Simulation summary

## AuBi, (001) surface slab, around 12 Å in thickness
SG4 results
mean density of states in a window of roughly ±0.2 eV centred on E_F: 0.481 states/eV per atom

## NiSe [P3̄m1, no. 164], two-dimensional (2D) nanosheet, layer count 1
DFT-HSE06 results
mean density of states in a window of roughly ±0.2 eV centred on E_F: 0.509 states/eV per atom

## La₂IrPd(010) surface [P2₁/m, no. 11], film thickness 8.7 Å
N12 results
mean density of states in a window of roughly ±0.2 eV centred on E_F: 0.744 states/eV per atom

## MnCoSn₄ [I422, no. 97]
DFT-r2SCAN results
mean density of states in a window of roughly ±0.2 eV centred on E_F: 0.560 states/eV per atom
spin polarisation near the Fermi level: -20.82 %
largest local spin magnetic moment μ_spin: 3.457 μB